With PBEsol0, we obtain for KCrAs2S7 in C2 a largest spin moment on one atom of 2.933 μB.
With DFT-LDA, we obtain for the (110) surface of zinc-blende SiGe in F-43m (21.5 Å film, hydrogen-capped) an ionization potential of 4.24 eV.
With DFT (PBE), we obtain for the (11-20) surface of ordered PbS<sub>0.8</sub>Te<sub>0.2</sub> in R-3m (d<sub>slab</sub> = 8.6 Å) an ionization potential of 4.68 eV.
With r2SCAN+rVV10, we obtain for the Sb<sub>Ge</sub> defect in Ge1 Pd1 Pt1 Si1 in P2<sub>1</sub>/m (1 out of 8) (remark: doubtful: it includes the strain energy of another functional's geometry) a substitution energy of 0.71 eV.
With PBE+D3(BJ), we obtain for Hf1 S2 Se2 Ti1 in Pm a volume of 21.1 Å³/atom.
With DFT (PBEsol), we obtain for the Sb<sub>Cd</sub> defect in ordered Cd<sub>0.5</sub>Zn<sub>0.5</sub>S in P3m1 (11.1% Sb doping) a lattice constant a of 3.918 Å, a lattice constant c of 6.665 Å, a mean distance from the doped site to its 4 nearest neighbours of 2.654 Å and a change in volume per atom of 1.035 %.
Calculations on the Fe<sub>Mn</sub> defect in 2-manganese tetraphosphide (25% Fe doping) with WC (remark: doubtful: the moment doesn't fit the electron count, so bands are partly filled on this k-mesh) yield a net spin moment of the cell of 0.897 μB and a largest spin moment on one atom of 0.597 μB.
Calculations on the (11-20) surface of Mg1 Pb1 S1 Se1 in R3m (d<sub>slab</sub> = 8.1 Å) with PBE0@PBE yield an ionization potential of 6.07 eV.
Experimentally, AlP (F-43m) has a band gap of 2.45 eV (300 K). Calculations on B3 aluminum monophosphide with PBEsol+D3 yield a calculated band gap of 1.43 eV.
Calculations on a two-dimensional crystal of C1 Nb1 S2 Ta1 with r2SCAN meta-GGA yield a density of states within about 0.4 eV of the Fermi level of 0.269 states/eV per atom and an energy of mixing from Nb2CS2 and Ta2CS2 as such sheets of -2.693 meV/atom.
Calculations on Ta3CN2 in Cm with r2SCAN meta-GGA yield a density of states within about 0.2 eV of the Fermi level of 0.455 states/eV per atom.
With r2SCAN meta-GGA, we obtain for Al1 Ga1 O3 in R3c a volume of 9.0 Å³/atom.
Calculations on the (100) surface of Co1 Fe1 Si4 in C2/m (d<sub>slab</sub> = 12.3 Å) with WC (remark: doubtful) yield a density of states within about 0.2 eV of the Fermi level of 0.609 states/eV per atom.
Calculations on Al2 As2 In3 Sb3 in R3m with DFT (PBE) yield a lattice constant a of 4.444 Å, a lattice constant c of 54.54 Å, a density of 4.880 g/cm³, a mean distance to the nearest neighbour of 2.666 Å and a shortest distance between two atoms of 2.481 Å.
With RPBE, we obtain for the (11-20) surface of Be1 Se2 Zn1 in P3m1 (d<sub>slab</sub> = 7.7 Å) an ionization potential of 5.84 eV.
Calculations on the (110) surface of ordered Mg<sub>0.5</sub>Cd<sub>0.5</sub>Se in Pmn2<sub>1</sub> (d<sub>slab</sub> = 7.6 Å) with DFT (PBE) yield an electron affinity of 4.41 eV.
With DFT (PBE), we obtain for Si5GeC2Sn2 in Imm2 (remark: doubtful: it includes the strain energy of another functional's geometry) an energy of mixing from Si5Ge3Sn2 and Si5C3Sn2 in the Imm2 structure of -38.54 meV/atom.
With DFT (PBE), we obtain for the (001) surface of Ag1 Au4 in C2/m (d<sub>slab</sub> = 12.3 Å) a calculated band gap of 0.00 eV.
Calculations on body-centered cubic molybdenum with BLYP yield a density of states within about 0.2 eV of the Fermi level of 0.656 states/eV per atom and a mean Fermi velocity of 7.954 10⁵ m/s.
Calculations on MgCdIn4S8 in F-43m with DFT (PBE) yield a formation energy of -0.70 eV/atom.
With DFT (PBE), we obtain for Ga1 K3 P2 in C2/c a lowest optical phonon at the zone centre (negative if imaginary) of 14.64 cm⁻¹.
With DFT (PBE), we obtain for the neutral v<sub>O</sub> defect (next to 1 W) in ordered Mo<sub>0.5</sub>W<sub>0.5</sub>O<sub>3</sub> in P4mm (32-atom host supercell, chemical potentials taken from the elemental phases) (remark: doubtful: it includes the strain energy of another functional's geometry) a formation energy of 2.99 eV.
With PBE0, we obtain for the Si<sub>Sb</sub> defect in rhombohedral antimony(III) iodide ((0001)-oriented, in-plane biaxial strain of -0.5%, 1 of 8 sites doped) a calculated gap between filled and empty levels of 1.493 eV, a net spin moment of the cell of 1 μB and a largest spin moment on one atom of 0.212 μB.
Calculations on the In<sub>Tl</sub> defect in hcp elemental thallium (1 out of 36) with r2SCAN meta-GGA (remark: doubtful: it includes the strain energy of another functional's geometry) yield a substitution energy of 0.08 eV.